{"formula": "HfZrO4", "sg": "Pc", "case": "La on Zr's site next to a vacancy of O, polar orthorhombic phase, Hf and Zr in alternate (001) planes, charge 0, spin 1/2, on the O site with 1 Hf and 2 Zr at a mean 2.11 Å, about C1 symmetry, nucleus: Zr with 6 O at 2.02 to 2.24 Å, 3.58 Å from the atom with the most spin", "xc": "PBEsol on HSE06 geometries", "remark": "the isotropic part lacks core polarization", "⁹¹Zr anisotropic hyperfine coupling constant b (A∥ = a + 2b) [MHz]": -11.5}
{"formula": "monoclinic ZrO2", "sg": "P21/c", "case": "Al on Zr's site next to Cl on O's site, charge +1, spin 1/2, on the O site with 3 Zr at a mean 2.09 Å, about C1 symmetry, nucleus: Zr with 7 O at 2.01 to 2.41 Å, 2.17 Å from the atom with the most spin", "xc": "r²SCAN on HSE06 geometries", "remark": "this charge is never the stable one; the isotropic part lacks core polarization; in a test radical the isotropic part was over 25% off the all-electron value", "⁹¹Zr anisotropic hyperfine coupling constant b (A∥ = a + 2b) [MHz]": -0.32}
{"formula": "monoclinic hafnium dioxide", "case": "Sn–Zr defect pair (Sn_Hf–Zr_Hf), charge -1, spin 1/2, about C1 symmetry, nucleus: Zr with 7 O at 2.02 to 2.27 Å, part of the defect, 3.87 Å from the atom with the most spin", "xc": "HSE", "remark": "this charge is never the stable one; the isotropic part lacks core polarization", "⁹¹Zr anisotropic hyperfine coupling constant b (A∥ = a + 2b) [MHz]": -0.94}
{"formula": "quartz (silicon dioxide)", "sg": "P3221", "case": "S–Zr defect pair (S_O–Zr_Si), charge -1, spin 1/2, about C1 symmetry, nucleus: Zr with 3 O at 1.97 to 2.00 Å and 1 S at 2.47 Å, part of the defect and with the most spin", "xc": "HSE", "remark": "hardly checked against measurements for such a metal; the orbital term is left out, and may be large; the isotropic part lacks core polarization", "⁹¹Zr anisotropic hyperfine coupling constant b (A∥ = a + 2b) [MHz]": -11.6}